Computed values

PET-OMAD-S (machine-learned potential) predicts that TaNb₂P₃ (space group Fdd2) (biaxially strained by +1.5% in the (001) plane) has an E(ε) − E(0) of 7.243 meV/atom and a direction-averaged in-plane stress σip (positive for tension) of 4.995 GPa.